Calculated properties

formula; case; theory; d_min(Al–Co), adsorbate Al to surface Co [angstrom]; shortest bond between an Al atom of the adsorbate and an Al atom of the surface [angstrom]; d_min(Cl–Co), adsorbate Cl to surface Co [angstrom]; d_min(Cl–Al), adsorbate Cl to surface Al [angstrom]; longest Al–Cl bond in the adsorbed species [angstrom]
AlCl3 adsorbed on Al/Co-terminated CoAl(110) precovered with 3.3 PF3 per nm²; 0.91 nm² cell; rev-vdW-DF2; 2.28; 2.98; 2.38; 2.69; 2.53